| crystal | space group | case | theory | remark | net spin moment [μB/atom] |
|---|---|---|---|---|---|
| Co$_2$Ni$_8$Zn | C2/m | - | DFT-PBEsol | - | 0.7 |
| RaIrPtO$_6$ | P312 | - | DFT-HSE06 | - | 0.3 |
| MnAlSi | P4/nmm | - | v2-sregTM | - | 0.6 |
| MgLa$_2$FeSe$_3$S$_3$ | R3 | - | PBEsol+SOC | - | 0.2 |
| V2WSi6 | C222 | (001) surface, 12.7 Å film | r2SCAN+rVV10 | - | 0.2 |
| U$_2$MoWB$_8$ | Amm2 | - | DFT-r2SCAN | doubtful | 0.3 |
| Pt$_2$NiAg | P4/mmm | (110) surface plane, 5.8 Å film | DFT-r2SCAN | - | 0.4 |
| Ir$_3$Co$_4$ | R$\bar{3}$m | (11$\bar{2}$0) surface plane, 6.6 Å film | DFT-r2SCAN | - | 1.3 |